Calculated properties

According to r2SCAN, Pb$_{3}$HgTe$_{4}$ (space group P4/mmm) (at 6 GPa) (remark: doubtful: the average over energy may be far from the value at the Fermi level itself, and can even change the other way) has a density of states within about 0.2 eV of the Fermi level of 0.269 states/eV per atom. According to r2SCAN, Sr$_{2}$Pd$_{4}$As$_{3}$ (space group I$\bar{4}$m2) (-1% biaxial strain in the (001) plane) has a density of states within about 0.2 eV of the Fermi level of 0.445 states/eV per atom, an energy relative to the unstrained cell of 1.940 meV/atom and a mean in-plane stress, positive in tension of -1.320 GPa. According to PBEsol, YTi$_{2}$B$_{2}$ (space group I4/mmm) (on the lattice of LaTi2B2) has a density of states within about 0.2 eV of the Fermi level of 0.982 states/eV per atom. At the LDA level, MgZn$_{2}$ (space group C2/c) (+1% biaxial strain in the (001) plane) shows a density of states within about 0.2 eV of the Fermi level of 0.267 states/eV per atom. At the LDA level, Mn3N (space group P6322) (remark: doubtful: the average over energy may be far from the value at the Fermi level itself, and can even change the other way) shows a density of states within about 0.2 eV of the Fermi level of 1.158 states/eV per atom and a spin polarisation near the Fermi level of 8.12 %. According to AM05, Ti4RuAu (space group P4/mmm) (on the lattice of Zr4RuAu) has a density of states within about 0.2 eV of the Fermi level of 0.847 states/eV per atom. According to LDA, Ti2CoMg (space group F-43m) has a density of states within about 0.2 eV of the Fermi level of 1.963 states/eV per atom, a mean Fermi velocity of 1.360 10⁵ m/s, a largest spin moment on one atom of 0.000 μB and a spin polarisation near the Fermi level of 70.22 %. At the SCAN level, Zr$_{4}$NbGa$_{3}$ (space group I4/mmm) shows a density of states within about 0.2 eV of the Fermi level of 0.364 states/eV per atom. According to HSE06, HfZrCo$_{2}$Au$_{2}$Zn$_{2}$ (space group P$\bar{4}$m2) has a density of states within about 0.2 eV of the Fermi level of 0.183 states/eV per atom, a spin polarisation near the Fermi level of 56.76 % and a largest spin moment on one atom of 1.912 μB. At the HISS level, Au$_{8}$Li (space group I4/mmm) shows a density of states within about 0.2 eV of the Fermi level of 0.228 states/eV per atom. According to r2SCAN, CrNb2CN2 (space group P-3m1) has a density of states within about 0.2 eV of the Fermi level of 0.273 states/eV per atom, a spin polarisation near the Fermi level of -4.40 % and a largest spin moment on one atom of 2.833 μB. According to PBEsol, Co2Pt3Ni2 (space group R3m) has a density of states within about 0.2 eV of the Fermi level of 1.169 states/eV per atom, a spin polarisation near the Fermi level of -64.87 % and a largest spin moment on one atom of 1.939 μB. According to PBEsol, Sc$_{4}$RhCu$_{2}$Pb (space group R$\bar{3}$m) has a density of states within about 0.2 eV of the Fermi level of 0.772 states/eV per atom. According to PBEsol, TiV3In2B2 (space group P3m1) (on the lattice of TiV3In2C2) has a density of states within about 0.2 eV of the Fermi level of 0.509 states/eV per atom. At the optPBE-vdW level, NbV$_{4}$Rh$_{5}$ (space group P4/mmm) (+1.2% uniaxial strain along [100]) shows a density of states within about 0.2 eV of the Fermi level of 1.112 states/eV per atom. According to r2SCAN, Sc$_{4}$Ir$_{3}$ (space group R$\bar{3}$m) (-1% uniaxial strain along [11-20]) has a density of states within about 0.2 eV of the Fermi level of 0.573 states/eV per atom, an energy relative to the unstrained cell of 0.732 meV/atom and a uniaxial stress, positive in tension of -1.298 GPa.